compound, case, method, remark, result
bare GaAs(110), "reaction Zn(CH3)2(g) → ZnCH3* + CH3* (dissociative adsorption; ZnCH3 goes to the As atom and CH3 to the Ga atom) at two top atoms that surface each other across a trough (bare Ga and bare As), 1.35 nm² cell", RPBE//r²SCAN+rVV10, r2SCAN+rVV10 missed its lab check on barriers, Ea from the adsorbed state 0.09 eV; apparent activation energy (TS relative to the separated reactants) 0.33 eV; energy barrier of the reverse step 0.30 eV; overall kinetic barrier (largest cumulative energy climb between any state and a later one) 0.33 eV
otherwise adsorbate-free Si(001)-(2×1) capped by one monolayer of Ge, "reaction SiH2Cl* → SiH2* + Cl* (decomposition of an adsorbed fragment; the group's Cl moves to a surface Ge atom that is three or more bonds from its site, and its Si atom bonds to a surface Ge atom that is two bonds from its site) at the two atoms of one dimer (Ge-SiH2Cl and Ge-Cl), 2.36 nm² cell", rev-vdW-DF2//r²SCAN+rVV10, "r2SCAN+rVV10 missed its lab check on barriers; a state with two lone dangling bonds may have a lower, spin-polarized form", activation barrier 0.82 eV; energy barrier of the reverse step 0.20 eV
"hydroxylated monoclinic HfO2(001), with 7.6 bridging OH per nm²", "reaction O-H* + ZnEt2 → O-ZnEt* + C2H6 (first ligand exchange), 1.06 nm² cell", HSE06-D3(BJ)//r²SCAN+rVV10, r2SCAN+rVV10 missed its lab check on barriers, "Ea from the adsorbed state 0.59 eV; apparent activation energy (TS relative to the separated reactants) -0.61 eV; reverse barrier from the adsorbed products 1.90 eV; energetic span of the reaction path, desorption included (largest rise from any state to a later one) 0.59 eV"
a-Si3N4 with an areal density of 4.3 per nm² for NH2 and 4.3 per nm² for NH, "reaction N-H* + Ru(EtCp)2 → N-Ru(EtCp)* + EtCpH (Ru(EtCp)2 = bis(ethylcyclopentadienyl)ruthenium) at a full inhibitor layer of HCOOH (bound by HCOOH + NH2* → CHO2* + NH3; 4.3 per nm²), less one molecule per cell,, 1.16 nm² cell", optB88-vdW//r²SCAN+rVV10, not checked against measurements; an unconfirmed saddle; crowded by its periodic images; its edge-sharing tetrahedra may be unusually reactive; one patch of a glass that a learned potential made; the slab has a lower form, activation barrier relative to the adsorbed state 2.90 eV
amorphous SiO2 surface with an OH density of 4.1 nm⁻², "reaction Si(nBu)(OH)3 → C4H11O3Si* + H* (by O-H scission, opening one of the surface's Si-O bonds; Si(nBu)(OH)3 = butyltrihydroxysilane), 1.45 nm² cell", HSE06-D3(BJ)//r²SCAN+rVV10, r2SCAN+rVV10 missed its lab check on barriers; one patch of a glass that a learned potential made; the slab has a lower form, activation barrier relative to the adsorbed state 0.96 eV; apparent barrier (transition state vs. separated reactants) -0.51 eV
organosilicate glass (SiCOH) with two methyl groups to three Si (modelled as Si27C18O45H54), "reaction Si-O + H2O → Si-OH + H-O of one molecule with one Si-O bond, at the bond with the lowest transition state found", r²SCAN+rVV10, "barely checked against measurements; the glass is a bond-switching model; probably about 0.2 eV too low, to judge by coupled cluster on molecules", activation energy Ea from the lowest-energy pre-reaction state at the bond 1.31 eV
Si(110):H, "reaction SiHCl(g) + H* → SiH2Cl* (insertion in a surface bond) at a surface Si atom, 1.25 nm² cell", ωB97M-V//r²SCAN+rVV10, not checked against measurements, Ea from the adsorbed state 0.26 eV; apparent activation energy (TS relative to the separated reactants) -0.28 eV; energy barrier of the reverse step 1.92 eV
Ge(110):H, "reaction AsH3(g) + H* → AsH2* + H2(g) (exchange with a surface group; the two bonds swap partners) at a surface Ge atom, 1.36 nm² cell", r²SCAN+rVV10, not checked against measurements, "Ea from the adsorbed state 1.88 eV; apparent activation energy (TS relative to the separated reactants) 1.73 eV; reverse barrier from the adsorbed products 2.25 eV; energetic span of the reaction path, desorption included (largest rise from any state to a later one) 1.88 eV"
bare GaN(000-1)-2×2 surface with Ga adatoms, "reaction GaCl3(g) → GaCl2* + Cl* (dissociative adsorption; GaCl2 goes to the N rest atom and Cl to the Ga adatom) at an adatom and the nearest rest atom (bare Ga and bare N), 1.05 nm² cell", HSE06-D3(BJ)//r²SCAN+rVV10, r2SCAN+rVV10 missed its lab check on barriers, Ea from the adsorbed state 0.42 eV; apparent activation energy (TS relative to the separated reactants) -4.40 eV; energy barrier of the reverse step 0.68 eV
W(110) (clean surface), "reaction Si(OH)(OtBu)3 → C12H27O4Si* + H* (by C-H scission; Si(OH)(OtBu)3 = tris(tert-butoxy)(hydroxy)silane), 1.13 nm² cell", optB88-vdW//r²SCAN+rVV10, r2SCAN+rVV10 missed its lab check on barriers; crowded by its periodic images; the adsorbed molecule has a nearly broken bond, activation barrier relative to the adsorbed state 0.53 eV
α-AlF3(01-12) with one added AlF3 unit, "ligand transfer F* + BBr3 → Br* + BFBr2, which hands Br to the added Al atom (originally bonded to 5 F), 1.92 nm² cell", r²SCAN+rVV10, this method missed its lab check on barriers; the barrier may be largely the molecule's release from another site, "Ea from the adsorbed state 0.88 eV; energy of the transition state relative to the isolated reactants 0.14 eV; reverse barrier from the adsorbed products 1.24 eV; effective barrier including desorption, defined as the largest rise from any state to a later state 0.88 eV"
HfSiO4 glass, "reaction Si-O + H2O → Si-OH + H-O of one molecule with one Si-O bond, mean over 3 typical bonds", r²SCAN on r²SCAN+rVV10 geometries, "barely checked against measurements; a learned potential made the glass; probably about 0.2 eV too low, to judge by coupled cluster on molecules; the search is unsure in glasses with a metal; at some sites the attacked bond doesn't fully break; at some sites it includes the molecule's move from another atom, where it may react more easily", activation energy Ea from the lowest-energy pre-reaction state at the bond 1.88 eV
glassy HfF4, "ligand transfer F* + Hhfac → hfac* + HF, which hands hfac to a top Hf atom (originally bonded to 6 F), 1.39 nm² cell", HSE06-D3(BJ)//r²SCAN+rVV10, r2SCAN+rVV10 missed its lab check on barriers; a lower path may exist; one site of one small amorphous model; the saddle may be that of another motion, Ea from the adsorbed state 1.46 eV; energy of the transition state relative to the isolated reactants 0.19 eV; reverse barrier from the adsorbed products 0.02 eV
amorphous InGaZnO4 at zero adsorbate coverage, "etch step CH3Cl(g) → CH3 (on 1 O) + Cl (on 2 Zn) (CH3Cl breaking its C-Cl bond), 1.16 nm² cell", rev-vdW-DF2//r²SCAN+rVV10, not checked against measurements; one patch of a glass that a learned potential made, "Ea from the adsorbed state 0.56 eV; energy of the transition state relative to the isolated reactants -0.28 eV; Eb,rev 1.74 eV"
bare Rh(111), "reaction RuCp2 → Ru(C5H5)* + C5H5* (dissociative adsorption), 0.99 nm² cell", r²SCAN+rVV10, this method missed its lab check on barriers; a barrierless path may exist; a higher saddle may lie on the way; a lower path may exist; crowded by its periodic images; r2SCAN+rVV10's magnetism here may be an artefact; the saddle covers only a later part of the step; the saddle may be that of another motion, "E_act, measured from the start of the reaction coordinate 0.09 eV; apparent activation energy (TS relative to the separated reactants) -1.86 eV; energy barrier of the reverse step 0.91 eV; overall kinetic barrier (largest cumulative energy climb between any state and a later one) 0.09 eV"
bare rutile SnO2(110), "etch step CH3Cl(g) → CH3 (on 1 O) + Cl (on 1 Sn) (CH3Cl breaking its C-Cl bond), 1.29 nm² cell", HSE06-D3(BJ)//r²SCAN+rVV10, not checked against measurements; sensitive to the slab's thickness, Ea (from the adsorbed state) 1.31 eV; E(TS) − E(separated reactants) 0.33 eV; Ea (reverse) 2.56 eV
bare TiN(100), "reaction Ru(tmm)(CO)3 → Ru(tmm)(CO)2* + CO* (Ru(tmm)(CO)3 = tricarbonyl(trimethylenemethane)ruthenium) at a full inhibitor layer of acetylacetone (enol) (bound by Hacac → C5H7O2* + ½ H2; 3.4 per nm²), 1.78 nm² cell", optB88-vdW//r²SCAN+rVV10, "not checked against measurements; from a constrained structure, not a true saddle; its electronic state is in doubt", activation barrier relative to the adsorbed state 3.39 eV
Ir(111) at a terrace loading of 3.9 Br/nm², "etch step *IrBr2 + *Br → IrBr3(g) (the Ir is an adatom, and takes Br from the terrace), 1.02 nm² cell", r²SCAN+rVV10, not checked against measurements; a higher saddle may lie on the way; the saddle may be that of another motion, activation barrier 0.15 eV; reverse barrier from the adsorbed products 0.09 eV
amorphous TiO2 surface with an OH density of 4.1 nm⁻², "reaction O-H* + HfCl4 → O-HfCl3* + HCl, 1.46 nm² cell", ωB97M-V//r²SCAN+rVV10, r2SCAN+rVV10 missed its lab check on barriers; one patch of a glass that a learned potential made, activation barrier relative to the adsorbed state 0.78 eV; apparent barrier (transition state vs. separated reactants) -1.44 eV
amorphous MoO3 with 4.1 OH per nm² (a model of molybdenum's native oxide), "reaction O-H* + Ru(dmbd)(CO)3 → O-Ru(CO)3(dmbd·H)* (Ru(dmbd)(CO)3 = tricarbonyl(2,3-dimethylbutadiene)ruthenium), 1.46 nm² cell", optB88-vdW//r²SCAN+rVV10, r2SCAN+rVV10 missed its lab check on barriers; a lower path may exist; a structure isn't fully relaxed; an electron probably moves on adsorption; one patch of a glass that a learned potential made; the path was followed in a higher electronic state, activation barrier relative to the adsorbed state 0.85 eV
"amorphous Al2O3 with 7.2 OH per nm², carrying the product of MoCl5 → MoCl4* + Cl* (with one of the surface's O pulled off it and onto the Mo in the product's settled form, so that the unit has no bond to the surface)", "reaction MoOCl4* + H2 → MoHCl4(OH)*, 1.11 nm² cell", HSE06-D3(BJ)//r²SCAN+rVV10, not checked against measurements; one patch of a glass that a learned potential made; the precursor's own reaction is doubtful; the slab has a lower form, "activation barrier relative to the adsorbed state 2.12 eV; apparent barrier (transition state vs. separated reactants) 2.04 eV; ΔE, separated reactants → adsorbed products, annealed surface 0.89 eV"
Ru(0001) at a terrace loading of 1.0 Br/nm², "etch step *Ru + *Br → RuBr(g) (the Ru is an adatom, and takes Br from the terrace), 1.01 nm² cell", rev-vdW-DF2//r²SCAN+rVV10, not checked against measurements; a structure isn't fully relaxed, activation barrier 0.43 eV
a-SiO2 with OH:Si = 1:6 (Si36O75H6 cell), "reaction Si-OH + H2 → Si-H + H2O of one molecule with one Si-OH bond, at the bond with the lowest transition state found", PBE0-D3(BJ) on r²SCAN+rVV10 geometries, "barely checked against measurements; the glass is a bond-switching model; probably about 0.2 eV too low, to judge by coupled cluster on molecules", activation energy Ea from the lowest-energy pre-reaction state at the bond 2.14 eV
"hydroxylated monoclinic ZrO2(-111), with 4.5 bridging OH per nm²", "reaction O-Hf(C5H5)(NMe2)2* + H2O → O-Hf(C5H5)(NMe2)(OH)* + HNMe2 (co-reactant's ligand exchange; following O-H* + HfCp(NMe2)3 → O-Hf(C5H5)(NMe2)2* + HNMe2; the grafted Hf is bonded to two O of the surface), 1.33 nm² cell", HSE06-D3(BJ)//r²SCAN+rVV10, r2SCAN+rVV10 missed its lab check on barriers; a higher saddle may lie on the way; the barrier may be largely the molecule's release from another site, "Ea from the adsorbed state 0.97 eV; apparent activation energy (TS relative to the separated reactants) -0.26 eV; reverse barrier from the adsorbed products 1.08 eV; energetic span of the reaction path, desorption included (largest rise from any state to a later one) 0.97 eV"
Cu2O(100) with 5.6 bridging OH per nm² (a model of copper's native oxide), "reaction O-H* + MoCl5 → O-MoCl4* + HCl at a full inhibitor layer of (dimethylamino)trimethylsilane (bound by SiMe3(NMe2) + H* → SiC3H9* + C2H7N; 2.8 per nm²), 1.43 nm² cell", rev-vdW-DF2//r²SCAN+rVV10, "not checked against measurements; an unconfirmed saddle; its electronic state is in doubt; the adsorbed precursor is ionized, so this holds only at about one per cell", activation barrier relative to the adsorbed state 2.39 eV
"4H-SiC(000-1), otherwise H-terminated", "reaction BH3(g) → BH2* + H* (dissociative adsorption) at two neighbouring top atoms (bare C and bare C), 0.98 nm² cell", r²SCAN+rVV10, this method missed its lab check on barriers; a spin crossing wasn't calculated; no saddle was found; the barrier from the intact adsorbed state is unknown, "E_act, measured from the start of the reaction coordinate 0.00 eV"
"AlN(0001), with NH2 on three in four of the top Al atoms and NH3 on the rest", "reaction N-H* + HfCp(NMe2)3 → N-Hf(NMe2)3* + CpH (HfCp(NMe2)3 = (cyclopentadienyl)tris(dimethylamido)hafnium), 1.00 nm² cell", ωB97M-V//r²SCAN+rVV10, r2SCAN+rVV10 missed its lab check on barriers; a lower path may exist; the polar slab has an unscreened field, activation barrier relative to the adsorbed state 3.72 eV; apparent barrier (transition state vs. separated reactants) 2.81 eV